Computed values

| formula | space group | theory | minimum distance from Po to its nearest neighbors [Å] | longest Po–neighbour distance in the first coordination sphere [Å] |
|---|---|---|---|---|
| monoclinic HgCs$_{2}$Po$_{2}$ | C2/m, #12 | PBEsol | 2.714 | 2.714 |
| monoclinic PoCl | C2/m, #12 | r2SCAN+D3(BJ) | 2.549 | 3.697 |